Simulation summary

| Crystal | Space group | Method | Remark | Energy of mixing ΔE<sub>mix</sub> (reference states: Rb<sub>2</sub>TiBrCl<sub>5</sub> and K<sub>2</sub>TiBrCl<sub>5</sub>, both in space group I4mm) [meV/atom] |
|---|---|---|---|---|
| orthorhombic KRbTiBrCl<sub>5</sub> | Imm2, no. 44 | DFT-r2SCAN | doubtful: the cell and its end members may not have kept one structure | 0.964 |